Carbon in an interstitial position in NbNi₉Sn₂ (P4/mmm, no. 123) was studied in r²SCAN, where its binding energy of one added C atom equals -0.86 eV, its volume that one added C atom takes up equals 7.8 Å³ and its change of the cell's net moment with one C atom added equals 0.00 μB.

Within r²SCAN, a native carbon interstitial in V₃SiC₂ (P6₃/mmc, no. 194) is found to have a binding energy of one added C atom of -0.73 eV, a volume that one added C atom takes up of 7.0 Å³ and a change of the cell's net moment with one C atom added of 0.00 μB.

Interstitial C in Ti3Ni7 (C2/m) was studied in r²SCAN, where its binding energy of one added C atom equals -0.72 eV, its volume that one added C atom takes up equals 8.4 Å³ and its change of the cell's net moment with one C atom added equals 0.00 μB.

Carbon in an interstitial position in rock-salt CdS (Fm-3m, no. 225) was studied in r²SCAN (remark: may include the filling of a band), where its binding energy of one added C atom equals -4.52 eV.

Within r²SCAN, interstitial C in Zr3Ta3N (Fd-3m) is found to have a binding energy of one added C atom of 0.76 eV, a volume that one added C atom takes up of 5.5 Å³ and a change of the cell's net moment with one C atom added of 0.00 μB.

Interstitial C in ScPdPt6 (P4/mmm) was studied in r²SCAN, where its binding energy of one added C atom equals -1.64 eV, its volume that one added C atom takes up equals 9.1 Å³ and its change of the cell's net moment with one C atom added equals 0.00 μB.

Interstitial C in Pt5Cu3 (R-3m) was studied in r²SCAN (remark: in a cell of 16 atoms), where its binding energy of one added C atom equals -2.21 eV and its volume that one added C atom takes up equals 9.5 Å³.

Interstitial C in Ni3Si4 (R-3m) was studied in r²SCAN (remark: with the framework broken), where its binding energy of one added C atom equals -1.74 eV.

Carbon in an interstitial position in L12 MnNi₃ was studied in r²SCAN, where its binding energy of one added C atom equals -0.38 eV, its volume that one added C atom takes up equals 6.4 Å³ and its change of the cell's net moment with one C atom added equals 0.29 μB.

Within r²SCAN, carbon in an interstitial position in Sr₈Al₇ (P2₁3, no. 198) is found to have a binding energy of one added C atom of -0.24 eV, a volume that one added C atom takes up of -1.0 Å³ and a change of the cell's net moment with one C atom added of -1.85 μB.

Within r²SCAN, carbon in an interstitial position in Ba₂SrB₁₈ (P4/mmm, no. 123) is found to have a binding energy of one added C atom of -3.56 eV, a volume that one added C atom takes up of 8.4 Å³ and a change of the cell's net moment with one C atom added of 0.00 μB.

Within r²SCAN, interstitial C in Co2Pd3 (R-3m) is found to have a binding energy of one added C atom of -0.36 eV, a volume that one added C atom takes up of 6.7 Å³ and a change of the cell's net moment with one C atom added of -1.07 μB.